First-principles data

When Ti incorporated on the Sc sublattice in YScRhNi (F-43m) (substitution level 1/8) is calculated with HSE06, the DOS near E_F (about ±0.4 eV) is 0.509 states/eV per atom. We ran r²SCAN on the Ta2RuSi2(100) surface (C2/m) (8.6 Å thin film) and found that its DOS near E_F (about ±0.2 eV) is 0.708 states/eV per atom. When Co2RuNiCu3 (Amm2) is calculated with SevenNet-0 (machine-learned potential), the bulk modulus K is 149 GPa. When Co7PdMn4Ga4 (Immm) (short dopant–dopant distance) is calculated with PBEsol, the closest separation of the Pd atom pair is 2.853 angstrom. When Te incorporated on the Se sublattice in MgZn2SSe2 (I-4m2) (substitution level 1/10) is calculated with PBE0, the computed widest gap in the density of states around E_F is 3.500 eV and the computed HOMO-LUMO gap is 3.500 eV. We ran rVV10 on P incorporated on the Se sublattice in TaMo3S7Se (P3m1) (substitution level 1/4) and found that its DOS near E_F (about ±0.4 eV) is 0.309 states/eV per atom. When the Mg2Y3In(110) surface (P4/mmm) (8.0 Å thin film) is calculated with r2SCAN+D3(BJ)-ATM, the E_surf is 1.15 J/m². When the La2Au(001) surface (Pnma) (18.8 Å thin film) is calculated with SG4, the E_vac − E_F is 2.46 eV. When D019 Fe3Ga (P63/mmc) is calculated with PBEsol, the net spin moment is 1.58 μB per atom. We ran HSE06 on a neutral vacant O site (site 2 of 3) in GeSi4O10 (F222) (30 atoms per supercell) and found that its mean radial shift ⟨Δr⟩ of the defect's first neighbours (negative if inward) is -0.193 angstrom and its max. displacement of host atoms is 0.211 angstrom. We ran r²SCAN on Bi incorporated on the Cu sublattice (4-fold site) in Cu2SO5 (C2/m) (with 12.5% bismuth) and found that its cell parameter a is 9.819 angstrom, its b-axis lattice constant is 6.424 angstrom, its length of lattice vector c is 7.586 angstrom, its average distance from the dopant site to its 4 nearest neighbors is 2.351 angstrom and its volume change per atom is 7.206 %. When a neutral vacant Co site in WCoNi2 (I-4m2) (32 atoms per supercell) is calculated with HSE06, the DOS near E_F (about ±0.4 eV) is 0.422 states/eV per atom.